- Ir(111) with one fcc-bound O atom per four top-layer Ir atoms (2×2 periodicity), F atom (in a molecule with no bond to the surface; bonded to Cl; F-Cl 1.66 Å) of intact adsorbed ClF3, θ = 0.98 nm⁻²: r2SCAN on r2SCAN+rVV10 geometries (remark: partly dissociated, with a bond stretched by over 18%; at best metastable, as a reacted form is lower; a charge-transfer final state, so the main line may lie higher) atoms-in-molecules (AIM) charge on F with the core vacancy present and its charge counted 0.05 e, core-hole-induced increase in the adsorbate's Bader electron count (overestimates CT) 0.90
- bare amorphous InGaZnO4, F atom (in a molecule with no bond to the surface; bonded to H; donating an H bond to O) of intact adsorbed HF, coverage 0.86 per nm²: r2SCAN on r2SCAN+rVV10 geometries (remark: one small patch, and a learned potential made the glass; at best metastable, as a reacted form is lower) Bader atomic charge q(F) in the electronic ground state -0.80 e, atoms-in-molecules (AIM) charge on F with the core vacancy present and its charge counted -0.03 e, core-hole-induced increase in the adsorbate's Bader electron count (overestimates CT) 0.23
- amorphous HfO2 bearing 6.7 OH groups per square nanometer, F atom (bonded to C; one of 2 alike) of intact adsorbed CHF3, θ = 0.84 nm⁻²: r2SCAN on r2SCAN+rVV10 geometries (remark: one small patch, and a learned potential made the glass) Bader atomic charge q(F) in the electronic ground state -0.67 e, atoms-in-molecules (AIM) charge on F with the core vacancy present and its charge counted 0.08 e, core-hole-induced increase in the adsorbate's Bader electron count (overestimates CT) 0.08
- clean NiSi(010) slab (Miller indices referred to the Pnma cell with b shortest), F atom (bonded to Si of the surface) of reacted hexafluorobutadiene (split into C4F5 (on Ni and Si) and F (on Si)), θ = 0.89 nm⁻²: r2SCAN on r2SCAN+rVV10 geometries (remark: the thin slab distorts; the surface is metastable, as it has a lower form; other products may be lower) Bader atomic charge q(F) in the electronic ground state -0.87 e, atoms-in-molecules (AIM) charge on F with the core vacancy present and its charge counted -0.09 e, core-hole-induced increase in the adsorbate's Bader electron count (overestimates CT) 0.31
- pristine C54 TiSi2(001), F atom (bonded to C; F-C 1.30 Å) of intact adsorbed hexafluorobutadiene, θ = 0.64 nm⁻²: r2SCAN on r2SCAN+rVV10 geometries (remark: the thin slab distorts; the surface is metastable, as it has a lower form; at best metastable, as a reacted form is lower; a charge-transfer final state, so the main line may lie higher) atoms-in-molecules (AIM) charge on F with the core vacancy present and its charge counted 0.04 e, core-hole-induced increase in the adsorbate's Bader electron count (overestimates CT) 0.73
- bare Si(100), with buckled dimers (p(2×2)), F atom (bonded to Si, and to Si of the surface) of intact adsorbed SiMe3F, coverage 0.85 per nm²: r2SCAN on r2SCAN+rVV10 geometries (remark: at best metastable, as a reacted form is lower) Bader atomic charge q(F) in the electronic ground state -0.92 e, atoms-in-molecules (AIM) charge on F with the core vacancy present and its charge counted -0.13 e, core-hole-induced increase in the adsorbate's Bader electron count (overestimates CT) 0.12
- TiN(111) covered by 2/3 ML O + 1/3 ML OH, both on the N sites that continue the bulk lattice, F atom (bonded to Mo; F-Mo 1.85 Å; one of 2 alike) of intact adsorbed MoF6, θ = 1.08 nm⁻²: r2SCAN on r2SCAN+rVV10 geometries (remark: an idealized termination; may be in another magnetic state; a bond of the surface opens) Bader atomic charge q(F) in the electronic ground state -0.58 e, peak-to-peak variation of the initial-state fluorine 1s shift among like atoms 0.11 eV
- alpha-Al2O3 (#167), F_{O}–F_{O}, charge -2, atom: F with 3 Al at 1.77 to 2.31 Å, 1 F at 2.13 Å and 3 O at 2.18 to 2.27 Å, part of the defect: r2SCAN meta-GGA (remark: the vacancy's electrons may be shared out unevenly) ground-state q_Bader(F) -0.93 e